| Formula | Space group | Theory | Result |
|---|---|---|---|
| Ti2InB2 | Cmmm | r²SCAN | real part of the dielectric function at 633 nm 4.6; Im(ε) at 633 nm 18 |
| O9Si3SrZr | P-6c2 | r²SCAN | band-gap shift per unit pressure 32.0 meV/GPa; calculated band gap volume deformation potential -3.55 eV; calculated dE_g^dir/d ln V -3.26 eV; bulk modulus B 111 GPa |
| InN2Y3 | P6_3/mmc | r²SCAN | occupation n_4d per Y atom 1.6; yttrium 4d band centre (filled states only, Fermi level at zero) -2.74 eV; occupation n_5s per In atom 1.2; indium 5s band centre (filled states only, Fermi level at zero) -4.94 eV; occupation n_5p per In atom 2.2; indium 5p band centre (filled states only, Fermi level at zero) -1.64 eV |
| NbRhTa2 | P4_2/mmc | r²SCAN | shear modulus μ 110 GPa; Young's modulus 285 GPa; negative ratio of transverse to axial strain 0.29; volumetric mass density 13.6 g/cm3; bulk modulus B 230 GPa; universal elastic anisotropy index 0.63 |
| Sr2(HF2)(PF6)F2 | P-1 | r²SCAN | effective mass of holes at 17° to the ac-plane normal 5.0 m_e; effective mass of holes at 17° to the a-axis 14 m_e |
| K2P2Ti | Ibam | r²SCAN+rVV10 | zz component of the K electric-field-gradient tensor in its principal axis system -1.42 ×10²¹ V/m²; EFG asymmetry (K) 0.74; K NQCC (absolute value) 2.08 MHz; highest pure quadrupole resonance frequency of potassium 1.13 MHz; zz component of the Ti electric-field-gradient tensor in its principal axis system -5.14 ×10²¹ V/m²; EFG asymmetry (Ti) 0.12 |
| La7Zn3 | C2/m | r²SCAN | average atomic basin volume of lanthanum from Bader analysis 30.1 Å^3; average atomic basin volume of zinc from Bader analysis 31.1 Å^3 |
| EuPd2Sn2 | P4/nmm | r²SCAN | d ln M/d ln V 0.02; bulk modulus B 84.3 GPa |